| Formula | Symmetry | Case | Method | Remark | Result |
|---|---|---|---|---|---|
| bare Cu(110) surface | - | C atom (in CH3; bonded to 3 H, and to 2 Cu of the surface) of the adsorbed product of the step AlMe3 → AlMe2* + Me*, adsorbed at a surface density of 0.93 × 10¹⁴ per cm² | RPBE ΔSCF on r2SCAN+rVV10 geometries | not checked against measurements; the product may have lower forms | ΔBE(C 1s) vs. C bonded to 3 H and Al in AlMe3(g) (adsorbate-free surface work function added) -1.63 eV |
| periclase (magnesium oxide) | - | Mn$_{Mg}$ center, net magnetization 4 μB (q = +1), 5 μB (q = 0) | r2SCAN meta-GGA | from an extrapolated curve; such barriers missed their lab check, and real ones can be far lower | classical electron capture barrier at charge +1 from the configuration coordinate diagram 0.47 eV; classical hole-capture energy barrier from the crossing of the configuration-coordinate curves, initial charge 0 0.14 eV |
| 3C-gallium phosphide | - | N$_{P}$-Va$_{P}$ associate, charge +1, atom: N with 4 Ga at 1.96 to 2.09 Å, part of the defect | HSE06 ΔSCF on r2SCAN geometries | such values missed their lab check; one k-point can split like atoms by about 0.3 eV | N 1s core-level binding energy shift relative to substitutional N on the P site in charge state 0 0.45 eV |
| bilayer of H-WSeTe (Se-W-Te from the bottom) on H-WSeTe (Te-W-Se from the bottom) in AbA BcB stacking | - | stacking listed bottom to top, anions in uppercase | rev-vdW-DF2 with spin-orbit coupling | not checked against measurements | splitting between the two highest valence bands at K 76 meV; electrostatic potential offset Δφ of the upper layer relative to the lower (averaged over atomic positions) -70.8 mV |
| Al vacancy with 2 added H atoms near the amorphous Al$_2$O$_3$/amorphous InGaZnO$_4$ interface | - | in the amorphous Al$_2$O$_3$, 1.8 Å away from interface 1 | HISS | one site in one model; the same calculation in HSE06 missed its lab check | trap energy E$_T$ − E$_V$ for the +1/0 transition, with respect to the a-InGaZnO$_4$ valence band 1.12 eV; trap energy E$_T$ − E$_V$ for the 0/-1 transition, with respect to the a-InGaZnO$_4$ valence band 1.26 eV |
| Mo(110) with a (2×1) half-layer of O in threefold hollows | - | band of the symmetric N-H stretch of weakly hydrogen-bonded NH2 bonded to two Mo (one mode per cell) at the reacting site after the step NH3 → NH2* + H* (NH3 dissociates at a bond to H), computational cell 1.1 nm² in area | r2SCAN+rVV10 | the product may have lower forms | avg. bond length (stretching bonds) 1.020 Å; Cartesian force constant of the bonded pair projected onto the bond axis 38.9 eV/Å²; H···O hydrogen bond distance 2.44 Å |
| Al(CH3CH(CH2)CH3)2(acac) adsorbed on Al/Cu-terminated θ-CuAl2(101) | - | acac: acetylacetonate | RPBE//rev-vdW-DF2 | the same calculation in rev-vdW-DF2 missed its lab check | adsorption energy ΔE$_{ads}$ (exothermic negative) 0.92 eV; formation energy relative to Al(s), CH$_4$(g), H$_2$O(g) and H$_2$(g) 11.84 eV |
| Hf(NH3)Cp2 adsorbed on Hf/N-terminated HfN(100) | - | - | rev-vdW-DF2 | this method missed its lab check; some starts fell apart, so it may be short-lived | formation energy relative to Hf(s), CH$_4$(g), NH$_3$(g) and H$_2$(g) 8.24 eV |
| SiO$_2$(101) (α-cristobalite, 4.9 single silanols/nm²) | - | band of the antisymmetric Si-C stretch of CH3 bonded to Si (mixed with the motion of the slab's own bonds; rock of CH3 bonded to Si; 2 modes per cell) at the reacting site before the step O-SiMe3* + MoO2Cl2 → O-MoO2Cl* + SiMe3Cl (earlier: SiMe3(NMe2) binds at O-H and loses NMe2 as HNMe2), computational cell 1.6 nm² in area | rev-vdW-DF2 | not checked against measurements; less sure, as it couples to atoms that were held | IR intensity per cell from the dynamic dipole normal to the surface 0.1 km/mol |
| protolytic elimination of CH$_4$ from WH(CH$_3$)$_5$ + H$_2$ to form WH$_2$(CH$_3$)$_4$ in the gas phase | - | - | CCSD(T)//ωB97X-D3(BJ) | the same calculation in ωB97M-V missed its lab check on transition metals' reaction enthalpies | ΔH$_r$(T = 298 K) -61.1 kJ mol⁻¹ |
| germanium-I | - | Sn$_{Ge}$-Li$_{i}$ associate, at the measured lattice, charge +1, C2v symmetry, local vibrational mode: the highest of 3 | DFT (PBEsol) | - | harmonic vibrational frequency (64-site supercell, single k-point) 366 cm-1 |
| N on Si's site with added H near the interface of SiO2 on Si(001) (model 2) | - | 3.1 Å into the Si from interface 1 | r2SCAN meta-GGA | one site in one model; shallow levels aren't counted | charge state of lowest formation energy over the whole Si band gap 0.00 e |
| Zn$_2$SiO$_4$ with an amorphous structure | - | reaction Zn-O + HF → Zn-F + H-O of one molecule with one Zn-O bond, attack at Zn in 4-fold O coordination, breaking a typical 2.09 Å bond to O, which has 1 Si and 3 Zn nearest neighbors and bond angles of 89°, 104° and 121° with that bond | r2SCAN+rVV10 | this method missed its lab check on reaction energies; a learned potential made the glass; other bonds change too; the search is unsure in glasses with a metal; the molecule falls apart with no barrier | change in Gibbs free energy on reaction at 1 bar per gaseous species and 25 °C 0.81 eV; change in Gibbs free energy on reaction at 1 bar per gaseous species and 400 °C 1.40 eV; change in Gibbs free energy on reaction at 1 bar per gaseous species and 900 °C 2.16 eV |
| B4 zinc oxide | - | Rh$_{Zn}$ center, charge +2, spin 1/2, about Cs symmetry, nucleus: Zn with 4 O at 1.94 to 2.00 Å, 3.4 Å from the atom with the most spin, mean of 2 alike | r2SCAN on HSE06 geometries | the isotropic part lacks core polarization | isotropic hyperfine coupling constant of ⁶⁷Zn 4.15 MHz; ⁶⁷Zn anisotropic hyperfine constant b (A∥ = a + 2b) 1.63 MHz |
| cassiterite (tin dioxide) | - | Bi$_{Sn}$ center, net magnetization 0 μB (q = +1), 1 μB (q = 0) | DD-r2SCAN | - | ΔQ (+1/0) 1.41 amu^½ Å; largest atom displacement on changing charge state, +1/0 0.11 Å |
| amorphous Ga-Zn mixed oxide with a molar Ga-to-Zn ratio of 2:1 | - | O atom (bonded to 2 Ga and 1 Zn at 1.83 to 1.93 Å) (the higher in coupling of 2 such), sample 8, generated by quenching, no defect introduced | r2SCAN meta-GGA | such values missed their lab check; a learned potential made the glass | NQCC C_Q for ¹⁷O 5.27 MHz; EFG asymmetry parameter η 0.24 |
| C replacing O, plus added H, near the interface of an amorphous Al$_2$O$_3$ layer on amorphous InGa$_3$Zn$_2$O$_8$ | - | in the amorphous InGa$_3$Zn$_2$O$_8$, 1.0 Å away from interface 1 | HISS | one site in one model; shallow levels aren't counted; the passivant doesn't stay bonded at the defect; includes a wider rearrangement of the stack; its depth differs with its charge | q(E$_F$ = E$_{VBM}$), a-InGa$_3$Zn$_2$O$_8$ 7 e; stable charge state at the CBM of amorphous InGa$_3$Zn$_2$O$_8$ -1 e |
| pristine Ru(0001) | - | band of the symmetric Ru-C stretch of CH2 bonded to C and three Ru (mixed with the skeletal bend at Ru bonded to C and 9 Ru; 2 modes per cell) at the reacting site after the step ZnEt* → Zn* + Et* (earlier: ZnEt2 dissociates at its bond to Et), computational cell 1.0 nm² in area | DFT (PBEsol) | such values missed their lab check in r2SCAN+rVV10; the product may have lower forms | intensity-weighted harmonic frequency ΣI_iω_i/ΣI_i 374 cm-1 |
| the aqueous cleavage of the Ge-Ge bond of GeH2(GeH3)-GeH3 (a cluster model of germanium) by water | - | 6 further explicit waters, in pure water, direct path with no adduct | ωB97M-V/C-PCM//B3LYP-D4 | this method missed its lab check; rough, as its top isn't a saddle; ωB97M-V's barriers for Ge and SiGe are far above those from measured etch rates | Gibbs free energy barrier at 25 °C (largest rise from the reactants or any preceding minimum) 177.6 kJ mol⁻¹; log10 of the Eyring rate constant per bond (s⁻¹) in pure water at 25 °C -18.3 |
| GaN | - | technetium substituting for gallium, charge +1, spin 1/2, about Cs symmetry, nucleus: Tc with 4 N at 1.92 to 2.01 Å, part of the defect and with the most spin | HSE06 hybrid DFT | transition-metal guests' couplings missed their lab check; the orbital term is left out, and may be large | ⁹⁹Tc Fermi-contact hyperfine constant -266 MHz; ⁹⁹Tc dipolar hyperfine constant b (A∥ = a + 2b) 123 MHz |
| amorphous In-Ga-Zn-O (In:Ga:Zn = 2:1:3) | - | In atom (bonded to 5 O; to 6 O without the defect; 2.48 Å from the defect) at an O vacancy holding two H (charge 0; as two H on metals; the missing O was bonded to 3 In and 1 Zn; nearest metals In at 2.0 Å, Zn at 2.3 Å, In at 2.5 Å, In at 2.5 Å and Zn at 2.6 Å) | LAK on r2SCAN geometries | such values missed their lab check, which had only other elements; a learned potential made the glass | ¹¹⁵In quadrupolar coupling constant C_Q 210 MHz |
| monoclinic ZrO2 | P21/c | Mg on Zr's site next to N on O's site, charge +2, spin 1/2, on the O site with 3 Zr at a mean 2.09 Å, about C1 symmetry, nucleus: Zr with 7 O at 2.09 to 2.28 Å, 3.31 Å from the atom with the most spin | PBEsol on HSE06 geometries | the isotropic part is numerically unsure by about 3 MHz; the isotropic part lacks core polarization | isotropic ⁹¹Zr HFCC -18.1 MHz |
| gas-phase dissociative electron attachment e⁻ + CrO2(OH)(OiPr) → CrO2(OH) + OiPr⁻ | - | - | B2GP-PLYP-D3(BJ)//ωB97X-D3(BJ) | not checked against measurements; the double hybrid and the other functionals disagree; spin-contaminated | minimum energy thermochemically required for the reaction at 0 K 4.30 eV |
| reaction SiN(CH3)2* → N(CH3)2* + Si* on Ru/Si-terminated CsCl-type RuSi(110) precovered with 6.2 C per nm² | - | slab area 0.97 × 10⁻¹⁴ cm² per cell | harmonic transition-state theory on optB88-vdW//rev-vdW-DF2 | the same calculation in rev-vdW-DF2 missed its lab check on clean surfaces' barriers; the surface itself rearranges; the saddle has no imaginary mode on a rigid slab; the layer rearranges into a higher form than its reference, and a lower one may exist; may include a further rebuilding of the surface; the barrier may be too low, as DFT didn't follow the whole path; the saddle is mainly another motion than the bond's breaking | common logarithm of the rate constant of the back reaction in s⁻¹ per site, at 300 °C and unit coverages -2.0 |
| unfunctionalized ZrN(100) | - | ordered monolayer of the thiol C4H10S (R-SH → RS* + ½ H2, R = butyl), grafting density 4.77 molecules/nm², 1 per simulation cell | rev-vdW-DF2 | - | tail gauche bond count 0 per cell; average number of bonds to the surface 2 per molecule; average S–Zr bond length (molecule–surface) 2.73 Å |
| the reaction Al(CH3CH(CH2)CH3)(Me-amd)* → Al(CH3CH(CH2)CH3)* + Me-amd* on Al/Ru-terminated RuAl(110) | - | Me-amd: N,N'-dimethylacetamidinate | r2SCAN+rVV10//rev-vdW-DF2 | the same calculation in rev-vdW-DF2 missed its lab check; the slab's lower magnetic state isn't used | transition-state energy relative to the adsorbed reactant 0.25 eV |
| transition state in the aqueous cleavage of the Cd-Se bond of Cd(OH)(H2O)2-SeH (a cluster model of CdSe) by H3PO4 | - | 3 further explicit waters, etchant at 1 mol/L, direct path with no adduct; at this point: 2 Cd-O bonds form and Cd-Se breaks | ωB97M-V/SMD//B3LYP-D4 | - | WBI(Cd–Se_leaving) 0.08; IAO atomic charge at the Cd centre 1.57 e; net atomic charge of the leaving Se from IAO population analysis -0.79 e |
| amorphous In-Ga-Zn-O (In:Ga:Zn = 5:1:6) | - | O atom (bonded to 2 In and 2 Zn at 1.99 to 2.20 Å), sample 7, generated by quenching, no defect introduced | r2SCAN meta-GGA | such values missed their lab check; a learned potential made the glass | NQCC C_Q for ¹⁷O 2.15 MHz; EFG asymmetry parameter η 0.42 |
| magnesium aluminate spinel | - | Ta$_{i}$ center | G0W0@r2SCAN + r2SCAN relaxation energies | a lower state may be missing; spin-orbit coupling matters here, and is left out; less sure for a partly filled d or f shell; an unsure finite-size correction; the host's gap may be too narrow; not converged with the cell's size; not checked against measurements | charge-state transition level (+5/+4) referenced to the VBM 3.30 eV |
| wurtzite aluminum nitride | P6$_3$mc | Be$_{Al}$-Ti$_{Al}$ associate, charge +1, spin 1/2, about Cs symmetry, nucleus: Al with 4 N at 1.87 to 1.89 Å, 1.89 Å from the atom with the most spin | PBEsol on HSE06 geometries | the isotropic part lacks core polarization | ²⁷Al Fermi contact coupling A$_{iso}$ -21.9 MHz; ²⁷Al dipolar hyperfine coupling b (A$_∥$ = a$_{iso}$ + 2b) 0.85 MHz |
| amorphous Ta2O5 | - | one triplet O2 molecule, at one cell's bottleneck, in a ring of 6 Ta and 6 O atoms, centred 1.72 Å from the nearest atom of the undisturbed glass, closest contact O to O 2.51 Å, at the transition state | r2SCAN+rVV10 | a learned potential made the glass; the search can miss sites where the gas takes an electron or reacts | overall charge on the molecule by Bader partitioning -0.11 e; fraction of the gas-phase spin moment remaining localized on the molecule 0.95; intramolecular bond length 1.229 Å; maximum host-atom displacement 0.85 Å; strain energy of the glass network 0.39 eV |
| rock salt tantalum carbide | - | Nb$_{Ta}$ center | DFT (PBEsol) | not checked against measurements | formation energy change ΔE$_{form}$ for a -1.5% hydrostatic change in cell volume 5 meV; formation energy change ΔE$_{form}$ for a +1.5% hydrostatic change in cell volume -6 meV; change in defect formation energy at -2% biaxial strain in the (001) plane 9 meV; change in defect formation energy at +2% biaxial strain in the (001) plane -15 meV; strain-induced shift in formation energy, uniaxial stress along [100], ε = -1% 2 meV; strain-induced shift in formation energy, uniaxial stress along [100], ε = +1% -3 meV |